Calculated properties

gas-phase reaction MoH2Cp2 + Si(NH2)(OSiH3)3 → MoH(NHSi(OSiH3)3)Cp2 + H2, second reactant: a molecular model of an amino group on oxide; surface modeled: silicon oxynitride by PW6B95-D3(BJ)//ωB97X-D3(BJ) (remark: not checked against measurements) => activation enthalpy ΔH‡ at 298 K for the singlet pathway from isolated reactants 222.7 kJ mol⁻¹
TiSi2 (titanium disilicide) (Cmcm, #63), Si-site Ni, most favorable crystallographically distinct site, rich conditions limited only by the pure elements or spontaneous vacancies, no other intermetallics or compounds included by r2SCAN meta-GGA (remark: not checked against measurements) => solution energy of Ni under Ti-rich conditions, relative to bulk Ni -1.27 eV, solution energy of Ni under Si-rich conditions, relative to bulk Ni -0.57 eV